Crystal  Symmetry  Theory  Bulk modulus [GPa]
ω-Al7Cu2Ru  -  r²SCAN  124
CuHfSi  Pnma, No. 62  r²SCAN  165
Hg2SeS  P3221  r²SCAN  16
Co2FeMn  P4/mmm, No. 123  r²SCAN  205
NbTa2C2  C2/c, No. 15  r²SCAN  255
In3Cu8Zr  R3m, No. 160  r2SCAN+rVV10  135
BeCaGe  P-6m2, No. 187  r²SCAN  63
Cu3La  Pnma, No. 62  r²SCAN  86
Y2MoO12Se3  P-1, No. 2  r2SCAN+rVV10  89
SnCdNa2S4  I-4, No. 82  r2SCAN+rVV10  27
Sn2Cu2Ca  C2/m, No. 12  r2SCAN+rVV10  72
ZrHf3N3  I-43m, No. 217  r²SCAN  222
CrPb3O6  P2_1/m, No. 11  r2SCAN+U  40
Sc4Ga4O11  P1  r²SCAN  136
InAs4Te7  P-3m1, No. 164  r2SCAN+rVV10  37
CdLa2O2  I4/mmm, No. 139  r²SCAN  53